DFT results

Formula  Space group  Case  Functional  Remark  Result
α-ThSi2-type LaSi<sub>2</sub>  I4<sub>1</sub>/amd, tetragonal  -  TASK  not checked against measurements  product of bulk resistivity and electron mean free path for current along a, with constant mean free path 14.7 ×10⁻¹⁶ Ω m²; product of bulk resistivity and electron mean free path for current along c, with constant mean free path 16.2 ×10⁻¹⁶ Ω m²; orientation-averaged ρ₀λ figure of merit in the constant-mean-free-path approximation 15.1 ×10⁻¹⁶ Ω m²
Hf<sub>3</sub>Te<sub>2</sub>  I4/mmm, tetragonal  r2SCAN structure  r2SCAN+SOC  without dispersion, so weakly bound layers or chains may lie too far apart  product of bulk resistivity and electron mean free path for current along a, with constant mean free path 19.1 ×10⁻¹⁶ Ω m²; product of bulk resistivity and electron mean free path for current along c, with constant mean free path 276 ×10⁻¹⁶ Ω m²; ρλ (constant λ, from direction-averaged σ) 27.6 ×10⁻¹⁶ Ω m²
SrPtIn<sub>2</sub>  Cmcm, orthorhombic  r2SCAN structure, axes a < c < b  r²SCAN  -  product of bulk resistivity and electron mean free path for current along a, with constant mean free path 19.1 ×10⁻¹⁶ Ω m²; ρ₀λ product along b (constant mean free path approximation) 26.8 ×10⁻¹⁶ Ω m²; product of bulk resistivity and electron mean free path for current along c, with constant mean free path 14.2 ×10⁻¹⁶ Ω m²; ρλ (constant λ, from direction-averaged σ) 18.7 ×10⁻¹⁶ Ω m²
Mo3Sb7  Im-3m  r2SCAN structure  GGA-PBEsol  -  ρ₀λ product (constant mean free path approximation) 22.8 ×10⁻¹⁶ Ω m²
ZrNi<sub>2</sub>Al<sub>5</sub>  I4/mmm, tetragonal  -  RPBE  not checked against measurements  product of bulk resistivity and electron mean free path for current along a, with constant mean free path 13.9 ×10⁻¹⁶ Ω m²; product of bulk resistivity and electron mean free path for current along c, with constant mean free path 34.7 ×10⁻¹⁶ Ω m²; orientation-averaged ρ₀λ figure of merit in the constant-mean-free-path approximation 17.4 ×10⁻¹⁶ Ω m²
Hf5Sn4  P63/mcm  r2SCAN structure  LAK  -  product of bulk resistivity and electron mean free path for current along a, with constant mean free path 30.9 ×10⁻¹⁶ Ω m²; product of bulk resistivity and electron mean free path for current along c, with constant mean free path 14.7 ×10⁻¹⁶ Ω m²; ρλ (constant λ, from direction-averaged σ) 22.6 ×10⁻¹⁶ Ω m²
La<sub>4</sub>B<sub>4</sub>Cl<sub>5</sub>  C2/m, monoclinic  r2SCAN structure, axes b < c < a  LAK  -  ρλ (constant λ, from direction-averaged σ) 99.4 ×10⁻¹⁶ Ω m²
A15 Ta<sub>3</sub>Sn  -  r2SCAN structure  LAK  -  ρ₀λ product (constant mean free path approximation) 11.7 ×10⁻¹⁶ Ω m²
LaNiPO  P4/nmm  r2SCAN structure  r2SCAN+SOC  -  product of bulk resistivity and electron mean free path for current along a, with constant mean free path 11.5 ×10⁻¹⁶ Ω m²; product of bulk resistivity and electron mean free path for current along c, with constant mean free path 1720 ×10⁻¹⁶ Ω m²; ρλ (constant λ, from direction-averaged σ) 17.2 ×10⁻¹⁶ Ω m²
ZrPtGa  P-62c, hexagonal  r2SCAN structure  HSE06  -  product of bulk resistivity and electron mean free path for current along a, with constant mean free path 84.4 ×10⁻¹⁶ Ω m²; product of bulk resistivity and electron mean free path for current along c, with constant mean free path 22.9 ×10⁻¹⁶ Ω m²; ρλ (constant λ, from direction-averaged σ) 44.6 ×10⁻¹⁶ Ω m²
YNi2B2  C2/c  r2SCAN structure, axes b < c < a  r2SCAN+SOC  -  ρλ (constant λ, from direction-averaged σ) 15.8 ×10⁻¹⁶ Ω m²
Zr3O  R-3c  r2SCAN structure  LAK  -  product of bulk resistivity and electron mean free path for current along a, with constant mean free path 55.2 ×10⁻¹⁶ Ω m²; product of bulk resistivity and electron mean free path for current along c, with constant mean free path 21.6 ×10⁻¹⁶ Ω m²; ρλ (constant λ, from direction-averaged σ) 36.4 ×10⁻¹⁶ Ω m²
hcp Na  -  r2SCAN structure  GGA-PBEsol  -  product of bulk resistivity and electron mean free path for current along a, with constant mean free path 14.3 ×10⁻¹⁶ Ω m²; product of bulk resistivity and electron mean free path for current along c, with constant mean free path 14.3 ×10⁻¹⁶ Ω m²; ρλ (constant λ, from direction-averaged σ) 14.3 ×10⁻¹⁶ Ω m²
D019 Mg<sub>0.25</sub>Cd<sub>0.75</sub>  -  r2SCAN structure  HSE06  -  product of bulk resistivity and electron mean free path for current along a, with constant mean free path 13.8 ×10⁻¹⁶ Ω m²; product of bulk resistivity and electron mean free path for current along c, with constant mean free path 13.3 ×10⁻¹⁶ Ω m²; ρλ (constant λ, from direction-averaged σ) 13.6 ×10⁻¹⁶ Ω m²
NbTe<sub>4</sub>  P4/mcc, tetragonal  r2SCAN structure  r2SCAN+SOC  without dispersion, so weakly bound layers or chains may lie too far apart  product of bulk resistivity and electron mean free path for current along a, with constant mean free path 77.5 ×10⁻¹⁶ Ω m²; product of bulk resistivity and electron mean free path for current along c, with constant mean free path 23.3 ×10⁻¹⁶ Ω m²; ρλ (constant λ, from direction-averaged σ) 43.7 ×10⁻¹⁶ Ω m²
NbBe12  I4/mmm  r2SCAN structure  r²SCAN  -  product of bulk resistivity and electron mean free path for current along a, with constant mean free path 20.4 ×10⁻¹⁶ Ω m²; product of bulk resistivity and electron mean free path for current along c, with constant mean free path 11.1 ×10⁻¹⁶ Ω m²; ρλ (constant λ, from direction-averaged σ) 15.9 ×10⁻¹⁶ Ω m²
LaPt<sub>2</sub>B<sub>2</sub>C  I4/mmm, tetragonal  r2SCAN structure  HSE06  -  product of bulk resistivity and electron mean free path for current along a, with constant mean free path 14.4 ×10⁻¹⁶ Ω m²; product of bulk resistivity and electron mean free path for current along c, with constant mean free path 10.9 ×10⁻¹⁶ Ω m²; ρλ (constant λ, from direction-averaged σ) 13.0 ×10⁻¹⁶ Ω m²
Mg  I4/mmm  -  TASK  not checked against measurements; the lattice has imaginary phonons at 295 K in one or more functionals  product of bulk resistivity and electron mean free path for current along a, with constant mean free path 9.59 ×10⁻¹⁶ Ω m²; product of bulk resistivity and electron mean free path for current along c, with constant mean free path 9.61 ×10⁻¹⁶ Ω m²; orientation-averaged ρ₀λ figure of merit in the constant-mean-free-path approximation 9.60 ×10⁻¹⁶ Ω m²
cuprostibite (Cu<sub>2</sub>Sb)  -  -  LAK  not checked against measurements  product of bulk resistivity and electron mean free path for current along a, with constant mean free path 10.6 ×10⁻¹⁶ Ω m²; product of bulk resistivity and electron mean free path for current along c, with constant mean free path 15.2 ×10⁻¹⁶ Ω m²; orientation-averaged ρ₀λ figure of merit in the constant-mean-free-path approximation 11.8 ×10⁻¹⁶ Ω m²
MoAl<sub>12</sub>  Im-3, cubic  r2SCAN structure  r2SCAN+SOC  -  ρ₀λ product (constant mean free path approximation) 21.9 ×10⁻¹⁶ Ω m²
Ba<sub>2</sub>N  R-3m, rhombohedral  r2SCAN structure  r2SCAN+SOC  without dispersion, so weakly bound layers or chains may lie too far apart  product of bulk resistivity and electron mean free path for current along a, with constant mean free path 27.7 ×10⁻¹⁶ Ω m²; product of bulk resistivity and electron mean free path for current along c, with constant mean free path 239 ×10⁻¹⁶ Ω m²; ρλ (constant λ, from direction-averaged σ) 39.3 ×10⁻¹⁶ Ω m²
Y<sub>2</sub>Ru<sub>3</sub>Ge<sub>5</sub>  Ibam, orthorhombic  r2SCAN structure, axes c < a < b  r2SCAN+SOC  -  product of bulk resistivity and electron mean free path for current along a, with constant mean free path 94.0 ×10⁻¹⁶ Ω m²; ρ₀λ product along b (constant mean free path approximation) 234 ×10⁻¹⁶ Ω m²; product of bulk resistivity and electron mean free path for current along c, with constant mean free path 55.0 ×10⁻¹⁶ Ω m²; ρλ (constant λ, from direction-averaged σ) 90.7 ×10⁻¹⁶ Ω m²
AlTi4N3  P63/mmc  r2SCAN structure  r²SCAN  -  product of bulk resistivity and electron mean free path for current along a, with constant mean free path 54.2 ×10⁻¹⁶ Ω m²; product of bulk resistivity and electron mean free path for current along c, with constant mean free path 50.6 ×10⁻¹⁶ Ω m²; ρλ (constant λ, from direction-averaged σ) 52.9 ×10⁻¹⁶ Ω m²
TaPtTe5  Cmcm  r2SCAN structure, axes a < b < c  r²SCAN  without dispersion, so weakly bound layers or chains may lie too far apart  product of bulk resistivity and electron mean free path for current along a, with constant mean free path 23.6 ×10⁻¹⁶ Ω m²; ρ₀λ product along b (constant mean free path approximation) 505 ×10⁻¹⁶ Ω m²; product of bulk resistivity and electron mean free path for current along c, with constant mean free path 34.9 ×10⁻¹⁶ Ω m²; ρλ (constant λ, from direction-averaged σ) 41.2 ×10⁻¹⁶ Ω m²